First-principles data

| formula | symmetry | system | method | remark | result | lab value |
|---|---|---|---|---|---|---|
| Hf₆SeS₅ | #189 | - | GGA-PBEsol | - | longitudinal acoustic velocity (polycrystalline average) 5.198 km/s; transverse acoustic velocity v_T in polycrystalline form 3.039 km/s; Debye temperature from elastic constants 391.4 K | - |
| NbNi2Zn3 | P4/mmm | - | r2SCAN+rVV10 | - | cell volume per atom 12.8 Å3/atom | - |
| Sc₈Zr₂ZnHg | #139 | +2% [110] uniaxial strain | HSE06 hybrid DFT | - | cell volume per atom 23.6 Å3/atom | - |
| La₆CuAuGa₄ | #139 | - | r2SCAN+SOC | - | calculated band gap E_g 0.00 eV | - |
| La₂AgAuIn₂Ga₄ | #5 | +1.6% (001) biaxial strain | HSE06 hybrid DFT | - | near-Fermi-level density of states (DOS, window half-width ≈ 0.2 eV) 0.204 states/eV per atom; average in-plane normal stress (+ tensile, − compressive) 2.223 GPa | - |
| CrW2 | C2/m | - | GGA-PBEsol | without LO-TO splitting | highest Γ-point phonon frequency 280 cm-1 | - |
| Nb2Se3 | P21/m | - | PET-OMAD-S (machine-learned potential) | - | lowest optical-branch frequency at the BZ center (negative for an imaginary mode) 81.98 cm-1 | - |
| platinum | #225 | - | GGA-PBEsol | - | e-ph coupling constant 0.522; electron mean free path λ (300 K) 6.017 nm | electron–phonon coupling constant 0.6 (empirical, from tunnelling, Tc and specific heat) |
| SnZn4Se5 | Imm2 | - | r2SCAN meta-GGA | - | CBM effective mass 0.72 m_0 | - |
| TiCu₂ | #129 | - | GGA-PBEsol | - | enthalpy of formation -0.07 eV atom⁻¹ | - |
| Rb3GaF6 | P-1 | - | r2SCAN meta-GGA | - | Voigt–Reuss–Hill shear modulus 7.27 GPa; polycrystalline Young's modulus (Hill) 20.52 GPa; Voigt-Reuss-Hill Poisson ratio ν_VRH 0.411; longitudinal acoustic velocity (polycrystalline average) 3.457 km/s; transverse acoustic velocity v_T in polycrystalline form 1.341 km/s; Debye temperature from elastic constants 172.4 K | - |
| Ca₂BiBr | #166 | - | optB88-vdW | - | directional harmonic mean hole mass ⟨1/m_h*⟩⁻¹ 0.320 m_0; Voigt–Reuss–Hill shear modulus 14.87 GPa; polycrystalline Young's modulus (Hill) 37.76 GPa; C11 52.65 GPa; C12 19.94 GPa | - |